Computed values

At the r²SCAN+rVV10 level, a (11-20) slab of Mg-Ga compound MgGa5 (P6/mmm) (remark: perhaps lowered by a distortion) shows a surface energy of 0.36 J/m².
At the r²SCAN+rVV10 level, BiTeSe (C2/m) shows a density of 7.00 g/cm³, an energy above competing phases of 52 meV/atom and a cohesive energy of 2.86 eV/atom.
According to DFT (r2SCAN), a (102) slab of Fe-Co-Al compound FeCo3Al2 (P4/mmm) has a work function of 4.42 eV.
According to the study of adsorption in HSE06+D4 (starting from r²SCAN's structures), a (111) slab of cubic double perovskite Ba2CaMoO6 (slab: large) has an adsorption energy of CO by HSE06+D4 of -1.55 eV.
At the RPBE level, a (001) slab of erbium copper antimonide (ErCuSb2) (P4/nmm) shows an adsorption energy of H by RPBE of 0.37 eV.
According to r²SCAN, with faces that a learned potential relaxed and DFT didn't, orthorhombic calcium zirconium trioxide (Pnma) has a formation energy of a 5 nm particle, from slabs that a learned potential relaxed and DFT didn't of -3.438 eV per atom.
According to DFT (r2SCAN), the Dy-Mn-Os compound DyMnOs (Cmcm) has a shear modulus of 47 GPa and a Young's modulus of 127 GPa.
According to r²SCAN+rVV10, hafnium titanium carbide (HfTiC2) (R-3m) has a shear modulus of 192 GPa and a Young's modulus of 460 GPa.
At the DFT (r2SCAN) level, a (310) slab of Sr3MgGe2O8 (C2/c) shows an ionization energy of 6.10 eV.
At the DFT (r2SCAN) level, the (11-24) surface of CaRh2Si (P63/mmc) shows a surface energy of 1.49 J/m².
According to DD-RSH-CAM with spin-orbit coupling, wurtzite-derived magnesium germanium nitride has a calculated excess of the least direct gap over the band gap by DD-RSH-CAM of 0.00 eV.
According to DFT (r2SCAN), the (100) surface of CuAl8 (I4/mmm) has a surface energy of 1.10 J/m².
At the RPA, on RPBE's structures level, the (001) surface of MgRuGe (P4/nmm) (sites: 1) shows an adsorption energy of H in the RPA of -0.01 eV, an adsorption energy of CH3 in the RPA of 0.47 eV and an adsorption energy of H less that of CH3 in the RPA of -0.49 eV.
At the r²SCAN+U level, potassium manganese fluoride (K6MnF8) (Fm-3m) shows a formation energy of -2.96 eV per atom.
At the DFT (r2SCAN) level, a (10-11) slab of calcium ruthenium vanadium oxide (Ca7Ru16VO48) (P-31m) shows a surface energy of 0.87 J/m².
According to r²SCAN+U ΔSCF, scaled to measurement, Li2SrSiS4 (I-42m) has an estimated energy of Ce³⁺'s lowest 4f-5d absorption of 3.22 eV.
At the hybrid DFT (HSE06) level, PbYCuS3 (Pnma) shows a calculated least direct gap of 2.53 eV.
According to DFT (r2SCAN), CuAlP2S6 (R3) (remark: or more) has a hole mass in the heaviest direction of 50 mₑ.
According to DFT (r2SCAN), a (210) slab of half-Heusler NbCoSb has a surface energy of 1.34 J/m².
At the DFT (r2SCAN) level, a (100) slab of Ti-V compound Ti5V (Amm2) shows an adsorption energy of whole CH4 in r2SCAN of -0.12 eV.
According to DFT (r2SCAN), terbium iridium phosphide (Tb2Ir5P2) (P4/mmm) has a volume of 16.1 Å³ per atom.
According to DFT (r2SCAN), thortveitite-type indium pyrosilicate has an elongation of the equilibrium shape of 1.12, a flatness of the equilibrium shape of 1.28, a share of the equilibrium shape on its main form of face of 51 %, a mean surface energy of the equilibrium shape of 1.19 J/m², a formation energy of a 5 nm particle of -2.393 eV per atom and a sphericity of the equilibrium shape of 0.903.
At the r²SCAN+U+rVV10 level, orthorhombic trinickel bis(arsenate) shows a shear modulus of 78 GPa and a Young's modulus of 200 GPa.
According to hybrid DFT (HSE06), TlAgO2 (R-3m) has a calculated band gap of 0.29 eV.